ordered CsAl0.5Ga0.5S2 (No. 5) (+1.2% (001) biaxial strain) was studied in MS2, where its energy relative to the unstrained cell equals 0.211 meV/atom and its mean in-plane stress, positive in tension equals 0.321 GPa.
Within SCAN, MgAl2SnO6 (No. 155) is found to have a mean electron effective mass of 0.36 m_e.
A two-dimensional (2D) nanosheet of ZrTaSe4 (+3.2% equibiaxial in-plane strain) was studied in PW91, where its work function equals 5.02 eV.
rhombohedral Ba2BiTaO6 (-1% (0001) biaxial strain) was studied in LDA, where its volume equals 15.1 Å³/atom.
Within MACE-MPA-0 (machine-learned potential), LaScO3 (Pmm2) is found to have a formation energy of -3.39 eV/atom.
Within optB88-vdW, ordered ScGa0.5Al0.5O3 (No. 187) is found to have a hole mass (harmonic mean over directions) of 1.181 m_e.
Within PBEsol, Pb2Hg3S5 (No. 119) (-2% (001) biaxial strain) is found to have an energy relative to the unstrained cell of 2.112 meV/atom and a mean in-plane stress, positive in tension of -0.585 GPa.
Ca7Mn4Ga13 (No. 6) was studied in PBE, where its largest spin moment on one atom equals 3.290 μB.